First-principles data

r²SCAN run on GaAlAs2 (space group P-4m2) in which Zn replaces 3.12% of the Ga atoms (3.4×10²⁰ cm⁻³), ordered alloy, neutral dopants in a periodic supercell, undoped r2SCAN lattice parameters, without SOC (remark: the same calculation in HSE06 missed its lab check) finished: rigid-band optical effective mass of the undoped host along the c axis at the same hole density = 0.465 m0, optical effective mass in the plane normal to c of the pure host with the Fermi level rigidly shifted to give the same hole density = 0.469 m0
HSE06 on r2SCAN geometries run on S-substituted GaAlAs2 (P-4m2, 6.25% of the As sublattice, dopant concentration 1.4×10²¹ cm⁻³), ordered alloy, neutral dopants in a periodic supercell, undoped r2SCAN lattice parameters, without SOC (remark: this method missed its lab check) finished: electron optical mass parallel to c for the rigid-band host at equal carrier concentration = 0.390 m0, m_opt,⊥c (undoped host, RBA, matched electron concentration) = 0.341 m0